Relaxed structures from a DFT study of Co substituting for Al at the Σ7 (321)[-111] symmetric tilt grain boundary in CsCl-type NiAl

They can include metastable forms and reference structures, such as a clean host or a free molecule. Learned potentials proposed many of the starting structures, and made any amorphous part.

A periodic cell (Al101CoNi102, net moment 1.9 μB), relaxed in r2SCAN with the first 30 atoms held:
204
Lattice="8.267 -6.1864 0 6.6136 6.1864 0 0 0 26.4882" pbc="T T T"
Ni 4.889 -1.065 0.619
Ni 9.85 -1.065 0.619
Al 2.415 -1.02 0.623
Al 7.375 -1.02 0.623
Al 12.336 -1.02 0.623
Ni 6.543 5.121 0.619
Al 7.396 -4.945 1.087
Al 4.09 1.241 1.087
Al 9.05 1.241 1.087
Ni 1.607 1.285 1.193
Ni 6.567 1.285 1.193
Ni 11.527 1.285 1.193
Al 2.444 1.019 24.663
Al 7.404 1.019 24.663
Al 12.364 1.019 24.663
Ni 3.351 -1.249 24.97
Al 5.839 -1.201 24.968
Ni 8.311 -1.249 24.97
Al 10.8 -1.201 24.968
Ni 13.272 -1.249 24.97
Al 7.493 4.985 24.968
Ni 8.145 -5.233 25.117
Ni 4.839 0.953 25.117
Ni 9.799 0.953 25.117
Ni 6.596 -3.211 26.038
Al 9.125 -3.242 26.006
Al 5.818 2.944 26.006
Al 10.779 2.944 26.006
Ni 3.29 2.975 26.038
Ni 8.25 2.975 26.038
Ni 6.427 -2.782 2.072
Ni 11.387 -2.783 2.071
Al 3.991 -2.744 2.141
Al 8.95 -2.745 2.139
Al 5.644 3.443 2.14
Ni 8.081 3.405 2.072
Al 0.762 -0.501 2.8
Ni 3.259 -0.469 2.778
Al 5.722 -0.502 2.8
Ni 8.218 -0.469 2.778
Al 10.682 -0.501 2.799
Ni 13.179 -0.468 2.779
Ni 8.136 -4.511 3.534
Ni 4.829 1.674 3.531
Ni 9.789 1.675 3.532
Al 2.361 1.673 3.561
Al 7.321 1.674 3.561
Al 12.282 1.674 3.562
Al 7.333 -2.286 4.324
Al 12.293 -2.286 4.323
Al 8.986 3.901 4.324
Ni 4.868 -2.292 4.367
Ni 9.828 -2.293 4.364
Ni 6.52 3.895 4.367
Ni 1.56 -0.078 5.08
Al 4.037 -0.078 5.098
Ni 6.52 -0.081 5.079
Al 8.997 -0.078 5.096
Ni 11.479 -0.08 5.077
Al 13.957 -0.077 5.098
Ni 6.51 -4.053 5.87
Al 8.985 -4.067 5.869
Ni 3.201 2.131 5.867
Al 5.678 2.117 5.865
Ni 8.161 2.131 5.865
Al 10.638 2.118 5.866
Ni 3.228 -1.861 6.618
Ni 8.186 -1.861 6.617
Al 5.7 -1.842 6.647
Al 10.657 -1.845 6.64
Ni 4.88 4.322 6.617
Al 7.353 4.345 6.643
Ni 8.119 -5.833 7.409
Ni 9.772 0.348 7.406
Al 2.347 0.363 7.358
Ni 4.812 0.353 7.408
Al 7.306 0.361 7.356
Al 12.267 0.361 7.352
Ni 4.851 -3.577 8.194
Al 7.334 -3.612 8.163
Ni 9.812 -3.574 8.204
Al 4.024 2.569 8.158
Ni 6.505 2.608 8.193
Al 8.985 2.57 8.154
Ni 6.581 -1.409 8.936
Ni 11.542 -1.421 8.916
Ni 8.236 4.771 8.924
Al 4.065 -1.383 8.982
Al 9.021 -1.383 8.981
Al 5.717 4.802 8.98
Al 8.94 -5.442 9.641
Al 5.627 0.746 9.643
Al 10.591 0.739 9.636
Ni 3.096 0.794 9.613
Ni 8.051 0.795 9.606
Ni 13.012 0.787 9.601
Ni 8.208 -3.141 10.438
Ni 4.885 3.043 10.425
Ni 9.851 3.038 10.418
Al 5.718 -3.057 10.484
Al 10.668 -3.042 10.511
Al 7.364 3.135 10.489
Al 2.475 -1.009 11.427
Al 12.387 -1.007 11.424
Al 7.457 -1.011 11.464
Al 7.352 -4.975 11.724
Al 4.039 1.211 11.75
Al 9.014 1.206 11.73
Ni 1.578 1.255 11.738
Ni 6.532 1.263 11.731
Ni 11.494 1.262 11.728
Ni 5.04 -0.95 11.821
Ni 9.998 -0.954 11.938
Ni 6.689 5.237 11.869
Ni 6.576 -2.966 12.788
Al 9.015 -2.967 12.833
Ni 11.541 -2.961 12.829
Al 4.06 -2.927 12.762
Ni 8.243 3.221 12.795
Al 5.709 3.253 12.772
Ni 8.287 -5.177 13.85
Al 7.481 1.044 13.869
Al 12.437 1.014 13.864
Al 2.484 1.094 13.922
Ni 5.005 1.078 13.874
Ni 9.974 1.069 13.87
Al 5.805 -1.224 14.315
Al 7.471 4.952 14.336
Ni 3.336 -1.253 14.439
Al 10.739 -1.263 14.388
Ni 8.262 -1.225 14.373
Ni 13.255 -1.27 14.453
Ni 6.815 -3.407 15.285
Co 9.267 -3.397 15.266
Ni 3.532 2.812 15.325
Ni 8.457 2.792 15.316
Al 5.934 2.756 15.388
Al 10.897 2.759 15.373
Al 4.188 0.509 16.046
Ni 6.655 0.472 16.026
Al 9.152 0.499 16.041
Ni 11.616 0.48 16.026
Al 14.128 0.531 16.04
Ni 1.684 0.473 16.055
Al 7.598 -1.693 16.741
Al 2.599 -1.661 16.799
Ni 5.105 -1.667 16.768
Ni 10.061 -1.682 16.813
Al 12.525 -1.653 16.813
Ni 6.745 4.52 16.785
Al 5.896 -3.889 17.546
Al 2.565 2.296 17.524
Ni 8.373 -3.889 17.583
Ni 5.044 2.302 17.606
Al 7.54 2.291 17.563
Ni 10.008 2.301 17.596
Al 0.908 0.084 18.348
Ni 3.383 0.095 18.319
Al 5.87 0.086 18.333
Ni 8.339 0.076 18.306
Al 10.827 0.085 18.336
Ni 13.31 0.098 18.317
Al 4.228 -2.105 19.097
Ni 6.708 -2.119 19.073
Al 9.184 -2.109 19.107
Ni 11.657 -2.127 19.101
Al 5.878 4.081 19.108
Ni 8.357 4.06 19.103
Ni 9.985 -4.311 19.841
Ni 11.638 1.876 19.839
Al 7.516 -4.324 19.864
Al 9.163 1.85 19.873
Al 4.201 1.857 19.876
Ni 6.672 1.873 19.851
Al 2.589 -0.351 20.592
Al 7.548 -0.353 20.587
Ni 5.078 -0.335 20.641
Ni 10.042 -0.338 20.648
Al 12.509 -0.349 20.589
Ni 6.734 5.851 20.648
Al 5.873 -2.554 21.379
Ni 8.352 -2.595 21.433
Al 10.83 -2.556 21.392
Ni 5.042 3.592 21.432
Al 7.524 3.63 21.391
Ni 10.007 3.59 21.428
Ni 6.619 -4.753 22.143
Al 9.138 -4.788 22.207
Ni 3.309 1.43 22.154
Al 5.83 1.397 22.209
Ni 8.27 1.429 22.151
Al 10.793 1.399 22.207
Ni 1.838 -0.778 22.844
Ni 6.798 -0.78 22.842
Ni 11.76 -0.776 22.844
Al 4.26 -0.727 22.876
Al 9.22 -0.725 22.878
Al 5.913 5.464 22.878
Al 7.482 -3.128 23.727
Ni 5 -3.028 23.652
Ni 9.958 -3.03 23.658
Al 4.175 3.059 23.728
Al 9.137 3.059 23.726
Ni 6.652 3.158 23.656

A periodic cell (Al101CoNi102, net moment 2 μB), relaxed in r2SCAN with the first 30 atoms held:
204
Lattice="8.267 -6.1864 0 6.6136 6.1864 0 0 0 26.4882" pbc="T T T"
Ni 4.889 -1.065 0.619
Ni 9.85 -1.065 0.619
Al 2.415 -1.02 0.623
Al 7.375 -1.02 0.623
Al 12.336 -1.02 0.623
Ni 6.543 5.121 0.619
Al 7.396 -4.945 1.087
Al 4.09 1.241 1.087
Al 9.05 1.241 1.087
Ni 1.607 1.285 1.193
Ni 6.567 1.285 1.193
Ni 11.527 1.285 1.193
Al 2.444 1.019 24.663
Al 7.404 1.019 24.663
Al 12.364 1.019 24.663
Ni 3.351 -1.249 24.97
Al 5.839 -1.201 24.968
Ni 8.311 -1.249 24.97
Al 10.8 -1.201 24.968
Ni 13.272 -1.249 24.97
Al 7.493 4.985 24.968
Ni 8.145 -5.233 25.117
Ni 4.839 0.953 25.117
Ni 9.799 0.953 25.117
Ni 6.596 -3.211 26.038
Al 9.125 -3.242 26.006
Al 5.818 2.944 26.006
Al 10.779 2.944 26.006
Ni 3.29 2.975 26.038
Ni 8.25 2.975 26.038
Ni 6.426 -2.781 2.071
Ni 11.388 -2.784 2.075
Al 3.989 -2.745 2.138
Al 8.951 -2.746 2.14
Al 5.644 3.44 2.142
Ni 8.08 3.403 2.07
Al 0.762 -0.505 2.802
Ni 3.258 -0.471 2.783
Al 5.721 -0.501 2.8
Ni 8.218 -0.47 2.775
Al 10.682 -0.505 2.8
Ni 13.178 -0.473 2.779
Ni 8.135 -4.515 3.532
Ni 4.828 1.673 3.538
Ni 9.79 1.671 3.526
Al 2.36 1.669 3.567
Al 7.32 1.671 3.561
Al 12.28 1.671 3.558
Al 7.332 -2.288 4.323
Al 12.294 -2.291 4.331
Al 8.986 3.895 4.324
Ni 4.869 -2.293 4.359
Ni 9.825 -2.294 4.367
Ni 6.526 3.886 4.368
Ni 1.559 -0.093 5.088
Al 4.037 -0.079 5.107
Ni 6.518 -0.08 5.08
Al 8.993 -0.081 5.091
Ni 11.477 -0.085 5.078
Al 13.953 -0.088 5.094
Ni 6.502 -4.061 5.86
Al 8.981 -4.078 5.862
Ni 3.202 2.129 5.877
Al 5.675 2.116 5.876
Ni 8.157 2.127 5.868
Al 10.635 2.118 5.86
Ni 3.219 -1.868 6.615
Ni 8.188 -1.867 6.618
Al 5.694 -1.846 6.634
Al 10.659 -1.846 6.649
Ni 4.872 4.324 6.632
Al 7.344 4.329 6.663
Ni 8.099 -5.852 7.394
Al 2.344 0.348 7.36
Ni 4.826 0.35 7.434
Al 7.303 0.359 7.363
Ni 9.762 0.354 7.388
Al 12.257 0.356 7.355
Ni 4.846 -3.574 8.192
Al 7.328 -3.62 8.151
Ni 9.811 -3.597 8.176
Al 4.027 2.568 8.174
Ni 6.487 2.578 8.222
Al 8.973 2.566 8.16
Ni 6.569 -1.413 8.9
Al 4.051 -1.391 8.973
Al 9.033 -1.399 8.97
Ni 11.526 -1.411 8.96
Al 5.718 4.789 9
Ni 8.229 4.766 8.966
Al 8.922 -5.439 9.609
Ni 3.07 0.781 9.602
Ni 8.048 0.758 9.623
Al 10.582 0.762 9.607
Ni 13.005 0.79 9.6
Al 5.572 0.718 9.735
Ni 8.212 -3.136 10.416
Ni 9.859 3.033 10.426
Al 10.726 -3.163 10.457
Al 5.719 -3.047 10.496
Ni 4.937 3.048 10.457
Al 7.398 3.088 10.486
Al 7.429 -1.019 11.384
Ni 9.987 -1.006 11.445
Al 12.417 -1.016 11.438
Al 2.564 -0.967 11.487
Al 7.36 -4.985 11.72
Ni 1.519 1.236 11.712
Al 9.032 1.186 11.746
Ni 11.492 1.228 11.717
Ni 6.698 5.18 11.683
Co 4.033 1.109 11.754
Ni 6.577 1.245 11.768
Ni 5.106 -0.947 11.989
Al 9.065 -2.883 12.732
Ni 11.544 -2.938 12.733
Al 4.098 -2.957 12.765
Ni 6.642 -2.962 12.803
Al 5.705 3.226 12.764
Ni 8.275 3.226 12.786
Al 2.588 1.041 13.784
Ni 8.33 -5.082 13.853
Al 7.517 1.035 13.896
Al 12.459 1.048 13.867
Ni 5.069 1.056 13.863
Ni 9.99 1.092 13.885
Al 10.779 -1.215 14.273
Al 7.468 4.978 14.275
Ni 3.355 -1.265 14.4
Ni 13.256 -1.268 14.427
Al 5.844 -1.243 14.366
Ni 8.321 -1.268 14.494
Ni 6.798 -3.393 15.329
Ni 3.496 2.793 15.27
Ni 8.451 2.82 15.31
Al 9.244 -3.422 15.352
Al 5.933 2.761 15.373
Al 10.887 2.767 15.39
Ni 1.71 0.495 15.966
Al 4.193 0.52 16.025
Ni 6.655 0.484 16.041
Ni 11.616 0.484 16.017
Al 14.118 0.513 16.024
Al 9.155 0.525 16.053
Ni 5.083 -1.655 16.781
Al 7.553 -1.66 16.818
Ni 10.051 -1.661 16.757
Al 12.512 -1.664 16.784
Al 2.593 -1.643 16.788
Ni 6.743 4.532 16.753
Al 2.582 2.302 17.539
Al 5.886 -3.887 17.567
Ni 8.357 -3.88 17.59
Ni 5.045 2.305 17.596
Al 7.539 2.311 17.56
Ni 10.003 2.317 17.609
Al 0.916 0.095 18.314
Ni 3.39 0.1 18.308
Al 5.869 0.096 18.346
Ni 8.345 0.103 18.321
Al 10.832 0.094 18.332
Ni 13.313 0.09 18.302
Al 4.226 -2.097 19.108
Ni 6.703 -2.114 19.111
Al 9.188 -2.1 19.096
Ni 11.663 -2.117 19.088
Al 5.881 4.085 19.093
Ni 8.359 4.078 19.099
Ni 9.983 -4.308 19.834
Al 7.512 -4.329 19.871
Al 4.205 1.862 19.873
Ni 6.677 1.884 19.855
Al 9.164 1.865 19.881
Ni 11.635 1.88 19.852
Al 2.592 -0.342 20.587
Al 7.553 -0.344 20.594
Ni 10.045 -0.334 20.64
Al 12.513 -0.347 20.583
Ni 6.74 5.851 20.634
Ni 5.085 -0.333 20.651
Al 5.872 -2.554 21.394
Ni 8.353 -2.591 21.429
Al 10.832 -2.553 21.383
Ni 5.048 3.596 21.43
Al 7.526 3.636 21.389
Ni 10.007 3.599 21.437
Ni 6.617 -4.756 22.149
Ni 3.312 1.434 22.148
Al 9.139 -4.785 22.201
Al 5.832 1.402 22.211
Ni 8.271 1.434 22.155
Al 10.791 1.4 22.21
Ni 1.839 -0.774 22.842
Ni 6.8 -0.776 22.845
Ni 11.761 -0.779 22.84
Al 4.261 -0.719 22.881
Al 9.222 -0.723 22.876
Al 5.915 5.466 22.875
Al 7.483 -3.128 23.727
Ni 4.997 -3.027 23.657
Ni 9.959 -3.027 23.652
Al 4.175 3.061 23.727
Al 9.136 3.06 23.73
Ni 6.652 3.161 23.655

A periodic cell (Al101CoNi102, net moment 2.3 μB), relaxed in r2SCAN with the first 30 atoms held:
204
Lattice="8.267 -6.1864 0 6.6136 6.1864 0 0 0 26.4882" pbc="T T T"
Ni 4.889 -1.065 0.619
Ni 9.85 -1.065 0.619
Al 2.415 -1.02 0.623
Al 7.375 -1.02 0.623
Al 12.336 -1.02 0.623
Ni 6.543 5.121 0.619
Al 7.396 -4.945 1.087
Al 4.09 1.241 1.087
Al 9.05 1.241 1.087
Ni 1.607 1.285 1.193
Ni 6.567 1.285 1.193
Ni 11.527 1.285 1.193
Al 2.444 1.019 24.663
Al 7.404 1.019 24.663
Al 12.364 1.019 24.663
Ni 3.351 -1.249 24.97
Al 5.839 -1.201 24.968
Ni 8.311 -1.249 24.97
Al 10.8 -1.201 24.968
Ni 13.272 -1.249 24.97
Al 7.493 4.985 24.968
Ni 8.145 -5.233 25.117
Ni 4.839 0.953 25.117
Ni 9.799 0.953 25.117
Ni 6.596 -3.211 26.038
Al 9.125 -3.242 26.006
Al 5.818 2.944 26.006
Al 10.779 2.944 26.006
Ni 3.29 2.975 26.038
Ni 8.25 2.975 26.038
Ni 6.432 -2.783 2.074
Ni 11.392 -2.783 2.073
Al 3.996 -2.745 2.138
Al 8.957 -2.745 2.142
Al 5.648 3.44 2.138
Ni 8.084 3.403 2.069
Al 0.767 -0.503 2.798
Ni 3.263 -0.47 2.778
Al 5.727 -0.503 2.799
Ni 8.223 -0.471 2.776
Al 10.687 -0.505 2.8
Ni 13.183 -0.473 2.778
Ni 8.143 -4.515 3.53
Ni 4.837 1.672 3.532
Ni 9.797 1.671 3.528
Al 2.369 1.672 3.562
Al 7.329 1.67 3.557
Al 12.289 1.669 3.56
Al 7.343 -2.29 4.324
Al 12.303 -2.291 4.324
Al 8.995 3.896 4.319
Ni 4.876 -2.296 4.363
Ni 9.838 -2.297 4.371
Ni 6.534 3.887 4.359
Ni 1.572 -0.085 5.075
Al 4.049 -0.081 5.095
Ni 6.531 -0.081 5.076
Al 9.008 -0.084 5.092
Ni 11.493 -0.088 5.079
Al 13.97 -0.084 5.095
Ni 6.521 -4.063 5.866
Al 8.998 -4.077 5.862
Ni 3.218 2.129 5.872
Al 5.693 2.115 5.867
Ni 8.173 2.126 5.861
Al 10.652 2.111 5.859
Ni 3.242 -1.872 6.608
Ni 8.207 -1.868 6.619
Al 5.715 -1.849 6.633
Ni 4.893 4.321 6.613
Al 7.366 4.334 6.638
Al 10.678 -1.847 6.654
Ni 8.137 -5.847 7.404
Ni 4.832 0.346 7.403
Ni 9.786 0.348 7.393
Al 12.283 0.35 7.356
Al 2.366 0.351 7.354
Al 7.326 0.356 7.354
Ni 4.874 -3.587 8.184
Al 7.353 -3.629 8.156
Ni 9.827 -3.593 8.182
Al 4.047 2.567 8.159
Ni 6.528 2.603 8.202
Al 9.001 2.563 8.151
Ni 6.605 -1.431 8.899
Ni 8.256 4.757 8.915
Al 4.084 -1.397 8.969
Al 9.053 -1.39 8.983
Ni 11.56 -1.414 8.972
Al 5.735 4.793 8.973
Al 8.963 -5.457 9.636
Al 5.657 0.721 9.639
Ni 3.123 0.771 9.609
Ni 8.078 0.784 9.61
Al 10.609 0.756 9.616
Ni 13.036 0.779 9.606
Ni 8.225 -3.14 10.425
Ni 4.923 3.017 10.404
Ni 9.866 3.034 10.413
Al 5.733 -3.059 10.487
Al 10.71 -3.114 10.46
Al 7.374 3.151 10.523
Al 2.507 -1.009 11.43
Al 7.433 -1 11.393
Al 12.481 -1.047 11.485
Ni 10.026 -0.981 11.568
Al 7.384 -4.984 11.726
Ni 1.585 1.246 11.737
Al 4.083 1.221 11.741
Al 9.033 1.202 11.735
Ni 11.515 1.229 11.719
Ni 6.557 1.267 11.732
Ni 5.056 -0.95 11.899
Ni 6.721 5.214 11.933
Al 9.073 -2.894 12.746
Al 4.092 -2.952 12.758
Ni 6.641 -2.959 12.791
Ni 11.57 -2.956 12.778
Co 5.734 3.225 12.848
Ni 8.282 3.219 12.82
Ni 8.324 -5.093 13.869
Al 2.53 1.035 13.868
Ni 5.005 1.011 13.874
Al 7.483 1.03 13.87
Ni 9.976 1.081 13.871
Al 12.45 1.062 13.867
Al 5.823 -1.248 14.344
Al 10.765 -1.217 14.294
Al 7.458 4.96 14.333
Ni 3.348 -1.264 14.423
Ni 13.232 -1.224 14.417
Ni 8.3 -1.268 14.473
Ni 6.781 -3.389 15.328
Ni 3.476 2.799 15.297
Al 5.909 2.775 15.298
Ni 8.433 2.804 15.311
Al 9.218 -3.421 15.376
Al 10.866 2.765 15.389
Ni 1.682 0.487 16.019
Al 4.179 0.514 16.045
Ni 6.643 0.488 16.031
Al 9.138 0.52 16.044
Ni 11.603 0.483 16.01
Al 14.099 0.514 16.04
Al 2.579 -1.656 16.796
Ni 5.073 -1.663 16.785
Al 7.539 -1.657 16.813
Ni 10.037 -1.657 16.765
Al 12.502 -1.657 16.782
Ni 6.725 4.514 16.768
Al 5.869 -3.889 17.567
Ni 8.337 -3.882 17.605
Al 2.569 2.305 17.553
Ni 5.043 2.316 17.573
Al 7.521 2.304 17.55
Ni 9.988 2.308 17.612
Al 0.896 0.09 18.332
Ni 3.37 0.097 18.312
Al 5.854 0.098 18.339
Ni 8.333 0.102 18.318
Al 10.818 0.094 18.333
Ni 13.295 0.091 18.314
Al 4.211 -2.099 19.107
Ni 6.687 -2.113 19.105
Al 9.174 -2.1 19.101
Ni 11.65 -2.112 19.089
Al 5.865 4.083 19.099
Ni 8.34 4.07 19.101
Ni 9.972 -4.306 19.844
Ni 6.665 1.883 19.847
Al 7.499 -4.326 19.878
Al 4.195 1.865 19.865
Al 9.151 1.862 19.882
Ni 11.62 1.881 19.856
Al 2.58 -0.344 20.589
Ni 5.073 -0.331 20.645
Al 7.54 -0.345 20.593
Ni 10.032 -0.333 20.643
Al 12.5 -0.347 20.589
Ni 6.726 5.849 20.642
Al 5.863 -2.551 21.393
Ni 8.346 -2.591 21.433
Al 10.825 -2.552 21.385
Ni 5.039 3.594 21.431
Al 7.517 3.634 21.392
Ni 9.998 3.597 21.435
Ni 3.306 1.435 22.147
Ni 6.61 -4.755 22.151
Al 9.133 -4.786 22.207
Al 5.825 1.401 22.208
Ni 8.265 1.432 22.156
Al 10.784 1.4 22.212
Ni 1.835 -0.776 22.843
Ni 6.796 -0.775 22.846
Ni 11.756 -0.779 22.843
Al 4.257 -0.72 22.879
Al 9.217 -0.724 22.878
Al 5.91 5.464 22.877
Al 7.48 -3.127 23.728
Ni 4.996 -3.028 23.658
Ni 9.956 -3.028 23.655
Al 4.173 3.06 23.727
Al 9.133 3.061 23.729
Ni 6.649 3.158 23.657

A periodic cell (Al101CoNi102, net moment 2.1 μB), relaxed in r2SCAN with the first 30 atoms held:
204
Lattice="8.267 -6.1864 0 6.6136 6.1864 0 0 0 26.4882" pbc="T T T"
Ni 4.889 -1.065 0.619
Ni 9.85 -1.065 0.619
Al 2.415 -1.02 0.623
Al 7.375 -1.02 0.623
Al 12.336 -1.02 0.623
Ni 6.543 5.121 0.619
Al 7.396 -4.945 1.087
Al 4.09 1.241 1.087
Al 9.05 1.241 1.087
Ni 1.607 1.285 1.193
Ni 6.567 1.285 1.193
Ni 11.527 1.285 1.193
Al 2.444 1.019 24.663
Al 7.404 1.019 24.663
Al 12.364 1.019 24.663
Ni 3.351 -1.249 24.97
Al 5.839 -1.201 24.968
Ni 8.311 -1.249 24.97
Al 10.8 -1.201 24.968
Ni 13.272 -1.249 24.97
Al 7.493 4.985 24.968
Ni 8.145 -5.233 25.117
Ni 4.839 0.953 25.117
Ni 9.799 0.953 25.117
Ni 6.596 -3.211 26.038
Al 9.125 -3.242 26.006
Al 5.818 2.944 26.006
Al 10.779 2.944 26.006
Ni 3.29 2.975 26.038
Ni 8.25 2.975 26.038
Ni 6.433 -2.782 2.072
Ni 11.392 -2.784 2.071
Al 3.996 -2.746 2.14
Al 8.956 -2.746 2.138
Al 5.649 3.44 2.14
Ni 8.085 3.403 2.073
Al 0.767 -0.505 2.797
Ni 3.263 -0.474 2.779
Al 5.727 -0.505 2.799
Ni 8.223 -0.472 2.777
Al 10.687 -0.504 2.798
Ni 13.184 -0.472 2.774
Ni 8.145 -4.514 3.53
Ni 4.835 1.671 3.53
Ni 9.797 1.67 3.533
Al 2.371 1.67 3.562
Al 7.329 1.669 3.56
Al 12.288 1.669 3.555
Al 7.346 -2.289 4.324
Al 12.303 -2.293 4.324
Al 8.999 3.894 4.325
Ni 4.884 -2.302 4.363
Ni 9.839 -2.295 4.361
Ni 6.531 3.887 4.366
Ni 1.571 -0.091 5.072
Al 4.05 -0.086 5.096
Ni 6.534 -0.088 5.076
Al 9.011 -0.085 5.097
Ni 11.49 -0.087 5.076
Al 13.966 -0.086 5.085
Ni 6.518 -4.061 5.853
Al 9.003 -4.072 5.856
Ni 3.22 2.123 5.873
Al 5.689 2.109 5.86
Ni 8.177 2.122 5.866
Al 10.651 2.109 5.869
Ni 3.244 -1.87 6.619
Ni 8.211 -1.868 6.626
Al 10.679 -1.856 6.64
Al 5.716 -1.847 6.642
Ni 4.901 4.316 6.618
Al 7.375 4.334 6.646
Al 2.366 0.341 7.347
Ni 8.138 -5.836 7.367
Al 7.328 0.348 7.351
Ni 9.786 0.325 7.416
Ni 4.832 0.353 7.408
Al 12.287 0.36 7.35
Al 7.345 -3.625 8.135
Ni 4.869 -3.573 8.196
Ni 9.827 -3.616 8.17
Al 4.024 2.569 8.197
Ni 6.516 2.581 8.165
Al 9.006 2.555 8.153
Ni 6.628 -1.422 8.921
Ni 11.592 -1.399 8.893
Al 4.095 -1.382 8.981
Al 9.108 -1.443 9.039
Al 5.766 4.799 8.954
Ni 8.265 4.762 8.961
Al 8.959 -5.428 9.594
Al 5.659 0.739 9.641
Ni 8.095 0.735 9.604
Al 10.629 0.739 9.637
Ni 3.106 0.775 9.599
Ni 13.055 0.784 9.608
Ni 8.184 -3.198 10.397
Al 7.416 3.047 10.433
Ni 9.894 3.035 10.417
Ni 4.956 3.085 10.425
Al 5.746 -3.049 10.493
Co 10.68 -3.047 10.489
Al 12.355 -1.018 11.348
Al 2.523 -1.016 11.45
Al 7.48 -1.022 11.443
Ni 6.685 5.178 11.425
Al 7.373 -5.014 11.742
Ni 1.567 1.204 11.705
Al 9.037 1.213 11.727
Al 4.04 1.285 11.695
Ni 6.552 1.259 11.737
Ni 11.526 1.268 11.736
Ni 5.06 -0.907 11.863
Ni 10.036 -0.912 11.982
Al 9.098 -2.955 12.697
Al 5.771 3.319 12.741
Ni 6.639 -2.973 12.806
Al 4.099 -2.925 12.759
Ni 11.621 -2.92 12.833
Ni 8.261 3.233 12.77
Ni 5.011 1.099 13.84
Ni 8.322 -5.08 13.876
Al 7.494 1.036 13.863
Al 12.449 1.028 13.881
Al 2.532 1.053 13.851
Ni 9.984 1.074 13.869
Al 5.809 -1.218 14.318
Al 7.456 4.982 14.29
Ni 3.321 -1.269 14.407
Ni 8.295 -1.287 14.388
Al 10.78 -1.224 14.372
Ni 13.26 -1.27 14.492
Ni 6.771 -3.381 15.324
Ni 3.468 2.793 15.33
Ni 8.432 2.802 15.295
Al 9.213 -3.41 15.369
Al 5.906 2.766 15.364
Al 10.866 2.763 15.378
Ni 1.681 0.495 16.005
Al 4.176 0.515 16.022
Ni 6.638 0.492 16.01
Al 9.134 0.517 16.036
Ni 11.602 0.495 16.042
Al 14.098 0.524 16.046
Al 2.572 -1.652 16.785
Ni 5.067 -1.654 16.764
Ni 10.023 -1.658 16.785
Al 12.493 -1.657 16.818
Al 7.535 -1.648 16.79
Ni 6.721 4.53 16.763
Al 5.866 -3.875 17.567
Ni 8.334 -3.868 17.603
Al 2.559 2.302 17.564
Ni 5.026 2.307 17.598
Al 7.521 2.307 17.551
Ni 9.985 2.313 17.602
Al 0.895 0.097 18.328
Ni 3.374 0.095 18.305
Al 5.854 0.096 18.33
Ni 8.33 0.1 18.311
Al 10.811 0.098 18.345
Ni 13.29 0.105 18.319
Al 4.211 -2.098 19.1
Ni 6.689 -2.109 19.102
Al 9.17 -2.097 19.108
Ni 11.645 -2.113 19.11
Al 5.865 4.088 19.099
Ni 8.34 4.075 19.091
Ni 6.661 1.882 19.844
Al 7.498 -4.321 19.88
Ni 9.968 -4.306 19.85
Al 4.191 1.86 19.875
Al 9.15 1.864 19.877
Ni 11.623 1.884 19.857
Al 2.581 -0.345 20.586
Ni 5.074 -0.335 20.644
Al 7.541 -0.341 20.59
Ni 10.034 -0.332 20.649
Al 12.501 -0.343 20.593
Ni 6.727 5.854 20.639
Ni 8.345 -2.588 21.438
Al 10.823 -2.553 21.394
Al 5.864 -2.55 21.393
Ni 5.038 3.596 21.432
Al 7.517 3.635 21.386
Ni 10 3.597 21.434
Ni 6.611 -4.752 22.156
Al 9.131 -4.786 22.21
Ni 3.304 1.432 22.151
Al 5.825 1.402 22.207
Ni 8.265 1.435 22.153
Al 10.784 1.402 22.213
Ni 1.835 -0.777 22.841
Ni 6.795 -0.773 22.844
Ni 11.756 -0.776 22.845
Al 4.256 -0.721 22.878
Al 9.216 -0.72 22.881
Al 5.911 5.464 22.877
Al 7.479 -3.126 23.73
Ni 4.994 -3.027 23.657
Ni 9.954 -3.028 23.658
Al 4.173 3.06 23.728
Al 9.132 3.061 23.728
Ni 6.649 3.16 23.654
